{"formula": "wurtzite gallium(III) nitride", "case": "S-B pair (S_N–B_Ga), charge +1, Cs symmetry, local vibrational mode: the 4th highest of 8, mainly a stretch of S-B, in a phonon gap", "xc": "DFT (r2SCAN)", "remark": "its lab check passed, but had no case like this", "isotope shift of the harmonic wavenumber (¹⁰B in place of ¹¹B at the defect's B) [cm-1]": 9.0}